DFT results

According to rev-vdW-DF2 with HSE06 band edges, Fe substituting for Ga (Fe_Ga) in GaInO4Zn (R3m) (μi = μi(pure element) for every species) (remark: not checked against measurements) has an E_form (EF at midgap) of 1.42 eV and a most stable charge state with the Fermi level at midgap of 1 e.
At the B2GP-PLYP-D3(BJ)//ωB97X-D3(BJ) level, the gas-phase ion-pair formation e⁻ + InCl2(OH) → InCl(OH)⁺ + Cl⁻ + e⁻ (remark: not checked against measurements) shows a thermodynamic energy threshold E_thr at 0 K of 8.07 eV.
At the HSE06 on r2SCAN geometries level, a Ga atom (bonded to 5 O at 1.86 to 2.08 Å) in amorphous indium gallium oxide with an atomic In:Ga ratio of 1:2 (quenched sample no. 2, free of defects) (remark: such values missed their lab check; a learned potential made the glass) shows a NQCC C_Q for Ga-71 of -16.2 MHz.
According to r2SCAN+rVV10, the reaction Hf(NMe2)* + Cl* + HNMe2(g) → Hf(NMe2)2* + HCl(g) at a top Hf atom (originally bonded to 4 O and 3 Cl) on chlorinated (-111)-oriented slab of monoclinic HfO2 with 9.2 × 10¹⁴ chlorine atoms per cm² (lateral cell area of 1.31 nm²) (remark: not checked against measurements; includes the strain of a crowded layer; may include a rearrangement of the surface) has a reaction energy of the ligand's uptake of 0.87 eV.
At the HSE06 level, interstitial F (F_i) in BN (F-43m) (remark: a lower state may be missing; the host's gap may be too narrow; this method missed its lab check) shows a (+/0) charge transition level above the VBM of 2.82 eV, a (+/0) charge transition level below the CBM of 2.97 eV, a (0/−) charge transition level above the VBM of 3.75 eV and a (0/−) charge transition level below the CBM of 2.04 eV.
According to RPBE, Si substituting for Ni at the coincidence interface of NiAl(110) with bcc Ta(110) (1 solute per 0.70 nm², 2:3 surface unit cell match, twist angle 0°, Ta strain 0.1% and 0.1%) (remark: the same calculation in r2SCAN missed its lab check; an idealized interface, with no sites tried inside the Ta; a lower, rearranged form isn't counted; the conductor would break within itself first) has a Δ(2γ_int) per solute atom in the Rice-Wang model, solute on the NiAl fracture surface (negative = embrittling) of 0.01 eV.
According to r2SCAN, interstitial H (H_i) in C-type O3Y2 (charge state +1) (remark: such values missed their lab check, which had only other elements) has a ΔEB(Y 3d) w.r.t. perfect bulk (initial-state approx., 1 atom, 2.3 Å from defect center) of 0.32 eV, an initial-state chemical shift of the Y 3d binding energy with respect to the defect-free host, averaged over 2 atoms located 2.7 Å from the center of the defect of 0.38 eV, an initial-state chemical shift of the Y 3d binding energy with respect to the defect-free host, averaged over 2 atoms located 3.1 Å from the center of the defect of 0.26 eV, a ΔEB(Y 3d) w.r.t. perfect bulk (initial-state approx., 1 atom, 3.2 Å from defect center) of 0.24 eV and a ΔEB(Y 3d) w.r.t. perfect bulk (initial-state approx., 1 atom, 3.7 Å from defect center) of 0.54 eV.
At the r2SCAN+rVV10//rev-vdW-DF2 level, Co–CH2CHCH2 bond cleavage in adsorbed Co(CH2CHCH2), giving Co* + CH2CHCH2*, on Co/Si-terminated CoSi(100) (remark: this method puts whole depositions too far uphill; the energy of spin polarization is rev-vdW-DF2's; the slab's lower magnetic state isn't used) shows a reaction energy for separately adsorbed reactants and products of 0.75 eV.
At the r2SCAN+rVV10 level, a β-Si3N4(0001) slab first terminated by 6.0 F and 6.0 NH per nm², now with 3 additional F in place of each of 4.0 N per nm² (lateral cell area of 1.50 nm²) (remark: a rebuilt layer, which a real surface needn't reach) shows a mean net atomic charge (Bader) of added F with 1 Si neighbors of -0.87 e and a r(F-Si), average bond length for added F atoms bonded to 1 Si of 1.578 Å.
According to DLPNO-CCSD(T)/CBS//B3LYP-D4 plus ωB97M-V/SMD solvation with no outer waters, the aqueous reaction of [Ag(H2O)5]⁺ with NH2OH to form [Ag(NH2OH)(H2O)3]⁺ and 2 H2O (ligand, in any protonation state: hydroxylamine) (remark: the same calculation in ωB97M-V/SMD missed its lab check; the method's mean absolute error on like measurements is 9.5 log units; a structure keeps a stray imaginary mode) has a common logarithm of the equilibrium binding constant at 25 °C of 6.0.
At the HSE06 on r2SCAN+rVV10 geometries level, zinc blende AlN with Sc on 12.5% of the cation sites (stress-free, one quasi-random Al42Sc6N48 cell) (remark: not checked against measurements) shows a ΔE vs. wurtzite (B4) of 71.5 meV per formula unit.
At the rev-vdW-DF2 on r2SCAN+rVV10 geometries level, the reaction Si-O + H2O → Si-OH + H-O of one molecule with one Si-O bond in Al2SiO5 in the amorphous state (mean of representative bonds, n = 3) (remark: the same calculation in r2SCAN+rVV10 missed its lab check on reaction energies; a learned potential made the glass; the search is unsure in glasses with a metal; at some sites the attacked bond doesn't fully break) shows a ΔrE relative to the infinitely separated molecule and glass, negative if exoergic of 0.67 eV.
At the PBEsol ΔSCF on r2SCAN+rVV10 geometries level, a Ru atom (bonded to 6 C, and to Al of the surface) of intact adsorbed (benzene)(1,3-cyclohexadiene)ruthenium on bare RuAl(110) surface (adsorbed at an areal density of 1.00/nm²) (remark: its lab check passed, but had no case like this; partly dissociated, with a bond stretched by over 18%; at best metastable, as a reacted form is lower; less sure for a transition metal in a compound) shows a XPS chemical shift of Ru 3d5/2 from the substrate component of 1.33 eV.
According to r2SCAN+rVV10//rev-vdW-DF2, the reaction Mo(acac)2* + H* → Mo(acac)* + Hacac* on Mo(110) (Hacac: acetylacetone (enol), acac: acetylacetonate) (remark: the same calculation in rev-vdW-DF2 missed its lab check; a lower path, on which other bonds change too, may exist; only an estimate, as no saddle converged) has an activation barrier from reactants adsorbed at infinite separation of 3.37 eV.
At the r2SCAN on r2SCAN+rVV10 geometries level, one Cl2 molecule in organosilicate glass (SiCOH) with CH3/Si = 1/3 (Si30C10O55H30 model) (at one cell's limiting aperture, a ring window of 9 Si and 9 O atoms, centered 2.11 Å from the closest atom of the undeformed glass, nearest contact Cl–O 2.58 Å) (remark: not checked against measurements; the glass is a bond-switching model; a lower path may be missing) shows a permeation barrier (highest point on the lowest-barrier path through the glass, relative to the free gas) of 1.26 eV and a migration barrier from the lowest-energy site to the highest saddle point on the most favorable path through the glass of 1.45 eV.
According to r2SCAN, an O vacancy holding two H in amorphous Ga-Zn oxide (Ga:Zn = 1:2) (remark: a learned potential made the glass; not checked against measurements) has a σ(ΔE) over sites per H for vacancy filling from H2(g), q_empty = 0, q_filled = 0, EF = E_CBM of 0.26 eV and a σ(ΔE) over sites per H for vacancy filling from H2(g), q_empty = +2, q_filled = 0, EF = E_CBM of 0.30 eV.
According to PBEsol, the Σ7 (21-30)[0001] symmetric tilt grain boundary in AlB2-type TiB2 (remark: not checked against measurements) has a grain-boundary energy, γGB of 2.830 J m-2.
According to BEEF-vdW on rescaled rev-vdW-DF2 geometries, phosphorus incorporated at one Si lattice site 4.5 Å beneath the IrSi(011) surface (Si-terminated) (lattice constants ordered b < a < c) (remark: the same calculation in rev-vdW-DF2 missed its lab check on pure metals) has an E_subst for P replacing Si, with μ(P) = E(PH3, gas) − (3/2)E(H2, gas) and μ(Si) = E(solid Si) per atom of 0.20 eV.
At the transition-state theory on ωB97M-V//r2SCAN+rVV10 level, tricarbonyl(1,3-cyclohexadiene)ruthenium adsorbed on a full inhibitor layer of bis(dimethylamino)dimethylsilane (bound by SiMe2(NMe2)2 + H* → SiC4H12N* + C2H7N; 2.1 per nm²) on a-SiO2 slab with 4.1 surface OH per nm² (supercell area 1.45 nm², p_gas = 10 Pa) (remark: not checked against measurements; one patch of a glass that a learned potential made; the slab has a lower form; with estimated vibrations) shows a log10 θeq of the intact molecule at 250 °C, neglecting reactions of -7.2.
At the LAK on r2SCAN geometries level, an O atom (neighbours Zn at 1.89 Å (which has 3 O), Zn at 1.99 Å (4 O), In at 2.16 Å (4 O), In at 2.28 Å (6 O); 2.69 Å from the defect) at an O vacancy (charge 0; the missing O was bonded to 2 In and 2 Zn; nearest metals Zn at 1.6 Å, In at 1.9 Å, In at 2.2 Å, Zn at 2.4 Å and In at 3.5 Å) in amorphous In-Ga-Zn oxide (In:Ga:Zn = 2:1:1) (remark: such values missed their lab check; a learned potential made the glass) shows a NQCC C_Q for ¹⁷O of 1.89 MHz and an EFG asymmetry parameter η of 0.59.
At the HSE06 on r2SCAN+rVV10 geometries level, B1-phase AlN with Sc occupying 41.7% of cation sites (cell and ions relaxed to zero stress, single Al28Sc20N48 SQS cell) (remark: not checked against measurements) shows a valence band edge relative to the wurtzite VBM, with levels aligned at the anions of 1.18 eV and a CBM relative to wurtzite CBM (aligned at the anions) of -1.20 eV.
At the rev-vdW-DF2 level, RuCl adsorbed on Ru(0001) with an O precoverage of 11.8 nm⁻² (simulation cell of 1.02 nm² in the surface plane) shows a net atoms-in-molecules (AIM) charge of the adsorbate of 0.77 e, a Δφ on adsorption of -0.11 eV and a highest unscaled harmonic adsorbate frequency ω_max of 402 cm^-1.
According to PBEsol (partly with r2SCAN force constants) + T-matrix and Boltzmann transport, interstitial N (N_i) in C (Fd-3m) (neutral charge state, 1 unpaired electron, defect concentration 1 × 10²⁰ cm⁻³) (remark: the same calculation in r2SCAN missed its lab check; leaves out scattering by the defect's spin or reorientation; from a small supercell, whose images affect the defect strongly) has a κ_lat at room temperature with defect-induced IFC changes alone (defect mass set to zero) of 969 W m⁻¹ K⁻¹.
At the transition-state theory with Eckart tunneling on PBE0-D3(BJ)//ωB97X-D3(BJ) level, the gas-phase reaction HfI4 + Si(OH)(OSiH3)3 → Hf(OH)I3 + SiI(OSiH3)3 (second reactant: a molecular model of a lone silanol; surface modeled: silica) (remark: not checked against measurements; another of the model's groups binds in the highest saddle, which may lie too low) shows a base-10 logarithm of the limiting high-pressure rate constant k∞ in cm³ molecule⁻¹ s⁻¹ at 100 °C of -21.5, a base-10 logarithm of the limiting high-pressure rate constant k∞ in cm³ molecule⁻¹ s⁻¹ at 200 °C of -20.6, a base-10 logarithm of the limiting high-pressure rate constant k∞ in cm³ molecule⁻¹ s⁻¹ at 300 °C of -20.1 and a base-10 logarithm of the limiting high-pressure rate constant k∞ in cm³ molecule⁻¹ s⁻¹ at 400 °C of -19.6.
At the r2SCAN-D4//ωB97X-D3(BJ) level, the gas-phase dissociative ionization e⁻ + SeO2F → SeOF + O⁺ + 2 e⁻ (remark: not checked against measurements) shows a thermodynamic energy threshold E_thr at 0 K of 16.41 eV.
According to optB88-vdW//rev-vdW-DF2, the elementary step Al(C2H5)3* + ScCl3* → Al(C2H5)3Cl* + ScCl2* on Al/Sc-terminated Al3Sc(111) (remark: the same calculation in rev-vdW-DF2 missed its lab check; the saddle is only one stage's, and another may be higher; DFT didn't follow the whole path) has an activation barrier from reactants adsorbed at infinite separation of 1.41 eV.
At the HSE06 on r2SCAN geometries level, an O atom (bonded to 3 Ga; 2.84 Å from the defect) at an O vacancy holding one H (charge +1; as H on metal; the missing O was bonded to 1 Ga and 3 Zn; nearest metals Ga at 1.7 Å, Zn at 2.1 Å, Zn at 2.1 Å, Zn at 2.3 Å and Ga at 3.0 Å) in amorphous In-Ga-Zn oxide (In:Ga:Zn = 1:3:2) (remark: such values missed their lab check; a learned potential made the glass) shows a NQCC C_Q for ¹⁷O of 4.89 MHz.
According to r2SCAN-D4//PBE0-D3(BJ), the gas-phase reaction CoBr3 → CoBr2 + Br has a bond dissociation energy at 298 K (as an enthalpy) of 197.0 kJ mol⁻¹.
According to rev-vdW-DF2, TiCpCl3 adsorbed on Si-terminated C54-TiSi2(111) precovered with 7.3 CH3 per nm² (simulation cell of 1.36 nm² in the surface plane) (remark: the surface itself rearranges; the layer rearranges into a lower form than its reference; may include a further rebuilding of the surface) has a maximum Ti-C bond length within the adsorbate of 2.39 Å, a longest C–C bond in the adsorbed species of 1.42 Å and a maximum Ti-Cl bond length within the adsorbate of 2.26 Å.
According to RPBE//r2SCAN+rVV10, a neutral P atom on Ge's site in H-covered Ge(001)-2×1 (1.28 nm² cell) (remark: r2SCAN+rVV10 missed its lab check) has a ΔE(9→6), negative when favorable of -0.03 eV and a segregation energy from the ninth atomic layer to the top atomic layer, with that site's H gone to the gas as ½ H2 (negative if favourable) of -0.82 eV.
At the harmonic transition-state theory on rev-vdW-DF2 level, the elementary step AlH(CH3)2F* + RhF5* → Rh(CH3)F5* + AlH(CH3)F* on Al/Rh-terminated RhAl(110) (remark: this method missed its lab check on barriers; only an estimate, as no saddle converged) shows a 300 °C reverse rate constant per site at unit coverages, log10(k/s⁻¹) of 11.7.
According to ωB97M-V//r2SCAN+rVV10, the reaction O-H* + HfCl4 → O-HfCl3* + HCl at a full inhibitor layer of aniline (bound by aniline + OH* → C6H6N* + H2O; 2.3 per nm²) on hydroxylated m-ZrO2(-111) with 4.5 bridging OH/nm² (lateral cell area: 1.33 nm²) (remark: not checked against measurements; the separated products may be too high) has a reaction energy including product desorption, relative to the separated reactants of -1.68 eV.